Calculated properties

interstitial O near the interface of amorphous SiO2 on amorphous InGaZnO4, 1.8 Å into the amorphous SiO2 from interface 1, bonded to 2 Si at charge +2, bonded to 2 Si at charge -2 by r²SCAN (remark: one site in one model; shallow levels aren't counted; includes a wider rearrangement of the stack; the defect moves or rebonds away from this site; its depth differs with its charge) -> most stable defect charge state with the Fermi energy at the amorphous InGaZnO4 valence-band edge 2 e, stable charge state at the CBM of amorphous InGaZnO4 -2 e
interstitial-type O defect near the boundary of non-crystalline HfO2 on non-crystalline Al2O3, distance to interface 1 = 1.8 Å, in a-HfO2, local coordination 2 Al + 1 O at q = +2, 4 Al at q = -2 by HSE06 (remark: one site in one model; its depth differs with its charge; this method missed its lab check) -> Fermi-contact term A_iso for O-17, atom of highest spin density, q = -1 -55.8 MHz
hexagonal La2O3 in P-3m1, #164, Fe_La defect, charge +3, spin 2, about C1 symmetry, nucleus: O with 1 Fe at 1.73 Å and 3 La at 2.65 to 2.79 Å, 1.73 Å from the atom with the most spin by DD-PBE0 on HSE06 geometries (remark: this charge is never the stable one; a lower, rearranged state exists) -> isotropic ¹⁷O HFCC -10.1 MHz, A_dip(¹⁷O) (A∥ = A_iso + 2A_dip) -5.16 MHz, N↑ − N↓ in the atom's Voronoi cell 0.166 electrons
Sc(Me-amd)3 adsorbed on Al/Sc-terminated Al3Sc(111) precovered with 10.3 Sc per nm², 2.03 nm² cell, Me-amd: N,N'-dimethylacetamidinate by r2SCAN+rVV10//rev-vdW-DF2 (remark: the same calculation in rev-vdW-DF2 missed its lab check on clean surfaces; the surface itself rearranges) -> binding energy to the surface (negative if bound) -7.13 eV, adsorption energy relative to that on the clean surface (positive = destabilized) -4.40 eV
α-cristobalite SiO2(101) with 4.9 single silanols per nm², reaction O-W(NtBu)2(NMe2)* + H2O + H2O → O-W(NtBu)2(OH)* + HNMe2 + H2O (co-reactant's ligand exchange; following O-H* + W(NtBu)2(NMe2)2 → O-W(NtBu)2(NMe2)* + HNMe2; the grafted W is bonded to one O of the surface), 1.63 nm² cell by RPBE//r2SCAN+rVV10 (remark: r2SCAN+rVV10 missed its lab check on barriers) -> ΔE‡ relative to the adsorbed reactants 0.89 eV, ΔE‡ relative to separated reactants 0.86 eV, backward activation energy from the adsorbed product complex 1.08 eV, overall activation energy (maximum energy increase from any state to any later state, including desorption) 0.89 eV
a-InGaZnO (In:Ga:Zn = 10:1:1), In atom (bonded to 4 O and 1 H; to 5 O without the defect; 1.94 Å from the defect) at an O vacancy holding one H (charge -1; as H on metal; the missing O was bonded to 4 In; nearest metals In at 2.0 Å, In at 2.4 Å, Zn at 2.6 Å, In at 2.8 Å and In at 2.8 Å) by LAK on r2SCAN geometries (remark: such values missed their lab check, which had only other elements; a learned potential made the glass; it may ionize in a larger cell; metals trap two of the electrons, and in HSE06 such forms are almost never as stable as charge +1; includes a lasting rearrangement of the glass) -> indium-115 quadrupolar coupling C_Q 318 MHz
amorphous Ga-Zn-O with Ga:Zn = 1:5, Zn atom (neighbours O at 1.97, 1.97 and 2.03 Å; H at 1.61 Å; nearest metal Zn at 2.76 Å; 1.61 Å from the defect) at interstitial H (charge -1; as H on metal; nearest metals Zn at 1.6 Å, Zn at 1.7 Å, Ga at 3.3 Å, Zn at 3.4 Å and Zn at 3.5 Å) by LAK on r2SCAN geometries (remark: such values missed their lab check; a learned potential made the glass; usually not the lowest form at this charge; includes a lasting rearrangement of the glass) -> ⁶⁷Zn quadrupole coupling constant (C_Q) 24.4 MHz, asymmetry parameter η of the electric field gradient tensor 0.60
bilayer of GaSe-type GaInTe2 (Te-In-Ga-Te from the bottom) on GaSe-type GaInTe2 (Te-Ga-In-Te from the bottom) sliding from AbbA BaaB to AbbA CbbC stacking, sites labeled bottom to top, uppercase for anions and lowercase for cations by optB86b-vdW (remark: not checked against measurements; sensitive to the choice of valence shells) -> interlayer binding energy (in AbbA CbbC stacking) 18.63 meV/Å², activation energy for sliding out of the AbbA CbbC stacking 22.21 meV per unit cell, sliding barrier per area (out of AbbA CbbC stacking) 1.460 meV/Å², E_barrier for interlayer sliding out of AbbA BaaB stacking 20.61 meV per unit cell, peak interlayer shear stress (out of AbbA CbbC stacking) 316 MPa
gaseous AlMe2(CH2SiMe3), name: dimethyl(trimethylsilylmethyl)aluminium by G0W0@ωB97X-D3(BJ)//ωB97X-D3(BJ) -> negative of the energy of occupied level 1 relative to vacuum, counted from the highest, degenerate levels grouped 9.4 eV
sapphire (Al2O3), Hf_Al-Mg_Al pair, charge +1, spin 1/2, about C1 symmetry, nucleus: O with 4 Al at 1.89 to 2.07 Å, 2.37 Å from the atom with the most spin by DD-PBE0 on HSE06 geometries -> isotropic ¹⁷O HFCC -41.7 MHz, A_dip(¹⁷O) (A∥ = A_iso + 2A_dip) -47.2 MHz, nuclear quadrupole coupling constant of ¹⁷O -3.20 MHz, N↑ − N↓ in the atom's Voronoi cell 0.277 electrons
the gas-phase ligand exchange Pt(MeCp)(CH3)3 + GeH4 → PtH(MeCp)(CH3)2 + GeH3CH3 by r2SCAN-D4 on a saddle from the learned potential OrbMol-v2 (remark: not checked against measurements; DFT didn't confirm this saddle) -> singlet TS electronic energy with respect to the isolated reactants 119.2 kJ mol⁻¹
one Se atom on free-standing monolayer 1H-MoS2 with O in place of one S of the upper face by r2SCAN+rVV10 (remark: r2SCAN+rVV10 missed the one such barrier measured; bonds of the sheet break open; new bonds form within the sheet) -> energy of the penetration transition state with respect to the isolated atom 5.79 eV, saddle-point energy for passage through the sheet, relative to the pristine-sheet adatom 7.29 eV